Simulation summary

Compound, System, Functional, Remark, Mean length of the bonds involved in the stretch [Å]
α-cristobalite SiO2(101) with 4.9 single silanols per nm², "band of the O-H stretch of OH bonded to Hf and Ta (one mode per cell) at the reacting site after the step Ta-O-H* + HfCl4 → Ta-O-HfCl3* + HCl (earlier: TaCl5 binds at O-H and loses Cl as HCl, then H2O replaces the grafted group's Cl with OH, releasing HCl (four times)), 1.6 nm² cell", DFT-PBEsol, the product may have lower forms, 0.972